Simulation summary

Compound & Symmetry & Functional & ΔH$_{f}$ [eV per atom] \\
\hline
Bi$_{2}$Hf$_{4}$Mn & I4/mcm & r2SCAN & -0.31 \\
La6NiRhIr2 & R3 & r2SCAN & -0.58 \\
AsBa$_{6}$P$_{2}$S & P2$_{1}$/c & r2SCAN+rVV10 & -1.36 \\
Ac$_{2}$Rb$_{3}$Te$_{6}$Y & C2/m & r2SCAN+rVV10 & -1.72 \\